| crystal | space group | system | functional | remark | result |
|---|---|---|---|---|---|
| Mn₄CdO₈ (manganese cadmium oxide) | C2/m | - | DFT (PBE) | - | net magnetic moment 0.14 μB/atom |
| AgCuO4 | Amm2 | - | PBE+rVV10L | - | density of states within about 0.2 eV of the Fermi level 0.722 states/eV per atom |
| SbInSe₂Te | - | freestanding sheet | DFT (PBE) | - | calculated smallest direct gap 0.228 eV |
| In2PSb | P3m1 | - | RPBE | - | volume 32.0 Å³/atom |
| In₂AlSb₃ (indium aluminum antimonide) | Imm2 | - | DFT (PBE) | - | lowest optical phonon at the zone centre (negative if imaginary) 41.11 cm⁻¹ |
| GdNiSb | F-43m | - | MACE-MPA-0 (machine-learned potential) | without LO-TO splitting | highest zone-center phonon frequency 161 cm-1 |
| SnCd3Se2Te2 | P4mm | - | rev-vdW-DF2 | - | lattice constant a 4.227 Å; lattice constant c 11.92 Å; density 6.774 g/cm³; mean distance to the nearest neighbour 2.884 Å; shortest distance from Se to its first shell of neighbours 2.829 Å; longest distance from Se to its first shell of neighbours 2.989 Å |
| LiZn4PBi2 | P4/mmm | at 3 GPa | DFT (PBE) | - | volume 25.8 Å³/atom |